We ran RPBE on Co(0001) with 1/4 ML of substitutional Al in the topmost layer (remark: the added element's arrangement is assumed) and found that its ε$_{d}$ (surface-layer Co, E$_{F}$ = 0) is -1.39 eV. We ran GGA-PBEsol on Mo(110) with 1/4 ML of substitutional Co in the topmost layer (remark: the added element's arrangement is assumed) and found that its ε$_{d}$ (surface-layer Co, E$_{F}$ = 0) is -1.23 eV and its ε$_{d}$ (surface-layer Mo, E$_{F}$ = 0) is -0.23 eV. When Ta(110) with Co in a quarter of its top layer is calculated with GGA-PBEsol (remark: the added element's arrangement is assumed), the ε$_{d}$ (surface-layer Co, E$_{F}$ = 0) is -1.00 eV and the ε$_{d}$ (surface-layer Ta, E$_{F}$ = 0) is 1.01 eV. When a two-monolayer pseudomorphic Co film on Rh(111) is calculated with GGA-PBEsol (remark: the added element's arrangement is assumed), the ε$_{d}$ (surface-layer Co, E$_{F}$ = 0) is -1.29 eV.